Calculated properties

Compound  Space group  System  Theory  Result  measured
Hf4GaN2  P63/mmc  -  r²SCAN  theoretical density 12.46 g/cm^3; E_compound − E_competing phases 70 meV atom⁻¹; E_coh 6.69 eV atom⁻¹; density of states at the Fermi energy 0.47 per eV per atom  -
SrIr₄B₄  #86  -  GGA-PBEsol  theoretical density 12.94 g/cm^3; E_compound − E_competing phases -25 meV atom⁻¹; density of states at the Fermi energy 0.53 per eV per atom  -
Tl₂SnSb₂Se₆  #162  -  GGA-PBEsol  theoretical density 6.53 g/cm^3; E_compound − E_competing phases 32 meV atom⁻¹; density of states at the Fermi energy 0.20 per eV per atom  -
Ba₂O(SO₄)  #12  -  r²SCAN  theoretical density 4.54 g/cm^3; E_compound − E_competing phases 28 meV atom⁻¹; E_coh 5.16 eV atom⁻¹  -
SrNi₂GeAs  #107  -  r²SCAN  theoretical density 6.61 g/cm^3; E_compound − E_competing phases 38 meV atom⁻¹; E_coh 4.21 eV atom⁻¹; density of states at the Fermi energy 0.62 per eV per atom  -
BiMnVO5  P-1  -  r²SCAN+U  theoretical density 5.80 g/cm^3; E_compound − E_competing phases -20 meV atom⁻¹  -
TiFeNi₁₄  #123  -  r²SCAN  theoretical density 8.86 g/cm^3; E_compound − E_competing phases 43 meV atom⁻¹; E_coh 4.76 eV atom⁻¹; density of states at the Fermi energy 1.13 per eV per atom  -
Cu3Zn  I4/mmm  -  r²SCAN  theoretical density 8.94 g/cm^3; E_compound − E_competing phases -4 meV atom⁻¹; E_coh 3.36 eV atom⁻¹; density of states at the Fermi energy 0.27 per eV per atom  -
Ba₂CuF₆  #64  -  r²SCAN+U  theoretical density 5.51 g/cm^3; E_compound − E_competing phases -12 meV atom⁻¹  -
anti-Ruddlesden-Popper Ca₄Sb₂O  -  -  r²SCAN+rVV10  theoretical density 3.95 g/cm^3; E_coh 4.35 eV atom⁻¹  -
CaV2O6  C2/m  -  r²SCAN  theoretical density 3.56 g/cm^3; E_coh 5.97 eV atom⁻¹  -
MnTaO₄  #2  -  r²SCAN+U  theoretical density 7.51 g/cm^3; E_compound − E_competing phases -4 meV atom⁻¹  -
delafossite CuGaO2  R-3m  -  r²SCAN  theoretical density 6.30 g/cm^3; E_compound − E_competing phases -12 meV atom⁻¹; E_coh 4.61 eV atom⁻¹  density 6.034 g/cm³ (X-ray)
HfSe₂S  #11  -  optB86b-vdW  theoretical density 6.92 g/cm^3; E_compound − E_competing phases -10 meV atom⁻¹  -
LiAg5Au4  Cmmm  -  r²SCAN  theoretical density 13.07 g/cm^3; E_compound − E_competing phases 11 meV atom⁻¹; E_coh 3.12 eV atom⁻¹; density of states at the Fermi energy 0.25 per eV per atom  -
Nb₂MnB₂  #127  -  r²SCAN  theoretical density 7.56 g/cm^3; E_compound − E_competing phases 46 meV atom⁻¹; E_coh 6.31 eV atom⁻¹; density of states at the Fermi energy 0.59 per eV per atom  -
LiMn₂(PO₄)₂·2H₂O  #1  -  r²SCAN+U  theoretical density 3.01 g/cm^3; E_compound − E_competing phases 19 meV atom⁻¹  -
Zr₃Pd₄Sb₄  #215  -  r²SCAN  theoretical density 7.79 g/cm^3; E_compound − E_competing phases 21 meV atom⁻¹; E_coh 4.77 eV atom⁻¹  -
Ga₂SnTe  #122  -  r²SCAN+rVV10  theoretical density 5.43 g/cm^3; E_compound − E_competing phases 41 meV atom⁻¹; E_coh 3.18 eV atom⁻¹  -
HfSbTe  Immm  -  r²SCAN+rVV10  theoretical density 9.45 g/cm^3; E_compound − E_competing phases -22 meV atom⁻¹; E_coh 4.76 eV atom⁻¹; density of states at the Fermi energy 0.15 per eV per atom  -
magnesium metaborate (MgB₂O₄)  #60  -  r²SCAN  theoretical density 2.69 g/cm^3; E_compound − E_competing phases 69 meV atom⁻¹; E_coh 6.33 eV atom⁻¹  -
arsenic monosulfide (As₄S₄)  #15  -  r²SCAN+rVV10  theoretical density 3.55 g/cm^3; E_compound − E_competing phases -7 meV atom⁻¹; E_coh 3.22 eV atom⁻¹  As4S4 (realgar, P21/c): density 3.6 g/cm³ (given as specific gravity)
Zr₅Te₄  #87  -  r²SCAN  theoretical density 7.01 g/cm^3; E_compound − E_competing phases -21 meV atom⁻¹; E_coh 5.13 eV atom⁻¹; density of states at the Fermi energy 0.62 per eV per atom  -
Nb₂Ni₃Ge  #194  -  revTPSS  theoretical density 9.19 g/cm^3; density of states at the Fermi energy 1.32 per eV per atom  -
La₂RuC₄  #72  -  r²SCAN  theoretical density 6.40 g/cm^3; E_compound − E_competing phases 19 meV atom⁻¹; E_coh 6.67 eV atom⁻¹; density of states at the Fermi energy 0.15 per eV per atom  -
dipotassium dodecahydrododecaborate (K₂B₁₂H₁₂)  #202  -  r²SCAN  theoretical density 1.24 g/cm^3; E_compound − E_competing phases -101 meV atom⁻¹; E_coh 4.41 eV atom⁻¹  -
LiY₆S₈  #225  -  r²SCAN  theoretical density 4.00 g/cm^3; E_compound − E_competing phases 14 meV atom⁻¹; E_coh 5.62 eV atom⁻¹; density of states at the Fermi energy 0.17 per eV per atom  -
wurtzite zinc monoxide  #186  -  r²SCAN  theoretical density 5.72 g/cm^3; E_coh 3.79 eV atom⁻¹  density 5.61 g/cm³ (theoretical density), cohesive energy 3.78 eV per atom (heats of formation)
TiV₃O₉  #12  -  r²SCAN+U  theoretical density 3.68 g/cm^3; E_compound − E_competing phases 40 meV atom⁻¹; density of states at the Fermi energy 0.08 per eV per atom  -
Sc₅Si₂Te₂  #64  NSP calculation  r²SCAN  theoretical density 4.63 g/cm^3; E_coh 4.84 eV atom⁻¹; density of states at the Fermi energy 0.977 per eV per atom  -
Er₂OS₂  #14  -  HSE  theoretical density 7.40 g/cm^3; E_compound − E_competing phases 19 meV atom⁻¹  -
Pd5InSi  P4/mmm  -  r²SCAN  theoretical density 10.23 g/cm^3; E_compound − E_competing phases -18 meV atom⁻¹; E_coh 4.55 eV atom⁻¹; density of states at the Fermi energy 0.27 per eV per atom  -